Calculated properties

Bi1 Cu5 Y12 (space group Immm, #71)
functional: r2SCAN
mean atomic volume: 26.3 Å^3/atom